DFT results

PBEsol on HSE06 geometries gives a Ga dopant on an Al site (Ga_Al) in sapphire (Al2O3) (charge +1, spin 1/2, about C1 symmetry, nucleus: Al with 6 O at 1.83 to 2.03 Å, 2.03 Å from the atom with the most spin) a quadrupole coupling constant CQ(²⁷Al) of 3.32 MHz and a net spin within the atom's Voronoi cell of -0.003 electrons. HSE06 on r2SCAN+rVV10 geometries gives a freestanding (010)-oriented nonpolar Pbcn ZrO2 thin film with a thickness of 4 cation layers (pristine surface, indexed using lattice parameters 5.0, 5.6 and 5.2 Å) (remark: this method missed its lab check; the Pbcn crystal isn't quite a minimum; it may have no barrier to the lower form; only metastable; the k-mesh can miss a band edge) an ionisation energy from the bulk band edge (mean of both faces) of 5.83 eV.